Calculated properties

formula & symmetry & case & theory & remark & result \\
\hline
GeSiO4 & F-43m & - & PBEsol & doubtful & mh* (harmonic average over directions) 1.673 m₀ \\
WMo₂ReS₈ & Pmm2 & - & GFN1-xTB (tight binding) & doubtful: it relaxed to a cell whose proportions differ from the given one's by over 8% & DOS near EF (about ±0.4 eV) 0.213 states/eV per atom \\
AlNbAs₂Cl₂ & P2/m & pressure: 8 GPa & r²SCAN+D3(BJ) & - & longest Al–neighbour distance in the first coordination sphere 2.507 Å; relative change in volume ΔV/V0 -13.63 % \\
NaV₂S₄ & P2/m & - & PBE & - & formation energy -0.98 eV per atom \\
NbZr₃Si₄ & Pmmm & - & PBE & - & ρ_calc 5.651 g/cm^3; average distance from each atom to its closest neighbor 2.693 Å; unit-cell edge length a 3.839 Å; unit-cell edge length b 4.806 Å; c-axis length 7.628 Å; mean distance between the zirconium site and the 12 closest atoms 2.955 Å \\
Zn₃SSeTe & P3m1 & - & r2SCAN & - & formation energy -0.74 eV per atom \\
Pd₂CoNi & P6̄m2 & - & PBEsol & doubtful & total magnetic moment per atom 0.81 Bohr magnetons per atom \\
Ga₂AlBAs₄ & Pm & uniaxial [100] strain of -0.75% & MS2 & - & mh* (harmonic average over directions) 0.177 m₀ \\